Computed values

2×1-reconstructed Si(001) with all other surface sites terminated by Cl, reaction NH3(g) → NH2* + H* (dissociative adsorption) at the two atoms of one dimer (bare Si and bare Si), periodic cell with a 2.36 nm² cross section; HSE06-D3(BJ)//r²SCAN+rVV10 with a ωB97M-V cluster correction (remark: r2SCAN+rVV10 missed its lab check on barriers); activation energy from the adsorbed state: 1.30 eV; barrier height measured from the separated reactants: -0.73 eV; energy barrier in the reverse direction: 1.95 eV
amorphous SiO2 with 4.1 OH per nm², reaction O-H* + APTES → O-Si(OEt)2(C3H8N)* + EtOH (APTES = (3-aminopropyl)triethoxysilane), 1.45 nm² cell; rev-vdW-DF2//r²SCAN+rVV10 (remark: r2SCAN+rVV10 missed its lab check on barriers; a lower path may exist; one patch of a glass that a learned potential made; the slab has a lower form); activation barrier from the adsorbed state: 1.09 eV; energy of the transition state with respect to the separated reactants: -0.58 eV